Calculated properties

NaCu3Hg2Ge2S8 [C2]
functional: DFT-LDA
remark: doubtful: it includes the strain energy of another functional's geometry
formation energy referenced to the I-42m phases of Na2HgGeS4 and Cu2HgGeS4: 18.98 meV/atom